Simulation summary

| crystal | symmetry | theory | remark | result |
|---|---|---|---|---|
| half-Heusler RhTiSb | No. 216 | DFT (LDA) | - | hole mass (harmonic mean over directions) 0.699 m_e |
| Pb2CsF5 | No. 139 | DFT-PBEsol | - | hole mass (harmonic mean over directions) 0.832 m_e; elastic constant C11 92.36 GPa; elastic constant C12 40.40 GPa; elastic constant C13 4.88 GPa; elastic constant C33 24.06 GPa |
| GaScMgSe4 | No. 16 | DFT (r2SCAN) | - | hole mass (harmonic mean over directions) 1.373 m_e; shear modulus (Hill average) 12.35 GPa; Young's modulus (Hill average) 33.33 GPa; energy of mixing from MgSc2Se4 and MgGa2Se4 in the P-42m structure 17.71 meV/atom; Poisson's ratio (Hill average) 0.349; longitudinal speed of sound in a polycrystal 3.684 km/s |
| Pb3STeSe | No. 12 | vdW-DF-cx | doubtful | hole mass (harmonic mean over directions) 0.110 m_e |
| CuScSrTe3 | No. 63 | WC | doubtful: the gap is so narrow that the bands may be inverted | hole mass (harmonic mean over directions) 0.254 m_e |
| ordered In0.7Ga0.1Al0.2P0.6As0.4 | No. 5 | DFT (r2SCAN) | - | hole mass (harmonic mean over directions) 0.192 m_e; energy of mixing from In4AlP3As2 and Ga4AlP3As2 in the I-4m2 structure 5.518 meV/atom |
| ordered Mg0.25Cd0.75S0.25Se0.75 | No. 8 | DFT (LDA) | - | hole mass (harmonic mean over directions) 0.254 m_e |
| ordered Mg0.25Hg0.75S | No. 215 | revTPSS | - | hole mass (harmonic mean over directions) 0.210 m_e |
| ZrHf3Y3LaO14 | No. 166 | DFT (r2SCAN) | doubtful | hole mass (harmonic mean over directions) 0.796 m_e |
| Sn2Ge3STe4 | Cm | mBJ | - | hole mass (harmonic mean over directions) 0.270 m_e; median energy of the optical transitions 2.223 eV |
| ordered Cd2SnSe0.5S3.5 | No. 6 | DFT-PBEsol | - | hole mass (harmonic mean over directions) 0.449 m_e; energy of mixing from Cd2SnSe4 and Cd2SnS4 in the I-42m structure 1.153 meV/atom |
| RbAu2AsS4 | I222 | GAM | - | hole mass (harmonic mean over directions) 0.936 m_e; shear modulus (Hill average) 6.03 GPa; Young's modulus (Hill average) 16.08 GPa; Poisson's ratio (Hill average) 0.334; longitudinal speed of sound in a polycrystal 2.241 km/s |